Simulation summary

hydroxylated α-Al2O3(0001), with 5.1 terminal OH and 5.1 bridging OH per nm², Si atom (in C4H13N2Si; bonded to H and 2 N, and to O of the surface) of the adsorbed product of the step O-H* + SiH(NMe2)3 → O-SiH(NMe2)2* + HNMe2, coverage 0.73 per nm²; r²SCAN+rVV10 (remark: the product may have lower forms); Si–H bond length 1.49 angstrom; Si-N bond length (min) 1.70 angstrom; longest Si–N bond length 1.78 angstrom; length of the Si-O bond to the substrate 1.60 angstrom; z − z(top heavy atom of the adsorbate-free surface) 1.0 angstrom
clean Mo(110) surface, Si atom (bonded to H and Cl, and to 3 Mo of the surface) of intact adsorbed SiH3Cl, coverage 0.89 per nm²; r²SCAN+rVV10 (remark: at best metastable, as a reacted form is lower); Si–H bond length 1.69 angstrom; Si–Cl bond length 2.06 angstrom; shortest Si–Mo bond length to the surface 2.49 angstrom; d_max(Si–Mo) to the surface 2.60 angstrom; z − z(top heavy atom of the adsorbate-free surface) 1.9 angstrom
bare Al(111), Si atom (bonded to H and 3 Cl, and to Al of the surface) of intact adsorbed SiHCl3, coverage 0.91 per nm²; r²SCAN+rVV10 (remark: partly dissociated, with a bond stretched by over 18%; at best metastable, as a reacted form is lower); Si–H bond length 1.48 angstrom; Si-Cl bond length (min) 2.07 angstrom; longest Si–Cl bond length 2.50 angstrom; length of the Si-Al bond to the substrate 2.51 angstrom; z − z(top heavy atom of the adsorbate-free surface) 2.6 angstrom
bare (110) face of InP, Si atom (in Cl2HSi; bonded to H and 2 Cl, and to P of the surface) of reacted SiHCl3 (split into Cl2HSi (on P) and Cl (on In)), coverage 0.68 per nm²; r²SCAN+rVV10 (remark: other products may be lower); Si–H bond length 1.47 angstrom; Si-Cl bond length (min) 2.07 angstrom; longest Si–Cl bond length 2.08 angstrom; length of the Si-P bond to the substrate 2.20 angstrom; z − z(top heavy atom of the adsorbate-free surface) 1.4 angstrom
H/Si0.5Ge0.5(100)-(2×1) with two H per dimer, one on each atom, surface Si atom (bonded to H, Si and Ge, and to N of the adsorbate; level with the adsorbate-free surface's top heavy atom) beside reacted Al(NMe2)3 (inserted into a surface Ge-Si bond), coverage 0.82 per nm²; r²SCAN+rVV10 (remark: one random arrangement of the alloy; other products may be lower); Si–H bond length 1.50 angstrom; d_Si-Si 2.37 angstrom; Si–Ge bond length 2.39 angstrom; Si–N bond length to the adsorbate 1.85 angstrom